{"compound": "HfO2 (amorphous, 6.7 surface F per nm²)", "system": "surface Hf atom (bonded to 5 O and F, and to F of the adsorbate; 3.2 Å below the adsorbate-free surface's top heavy atom) beside reacted F2 (split into 2 × F (on Hf)), areal coverage of 0.84 per square nanometer", "method": "HSE06 ΔSCF on r2SCAN+rVV10 geometries", "remark": "its lab check passed, but had no case like this; one small patch, and a learned potential made the glass; the surface is metastable, as it has a lower form; other products may be lower; less sure for a transition metal in a compound", "Hf 4f7/2 relative binding energy (substrate line set to zero) [eV]": 0.34}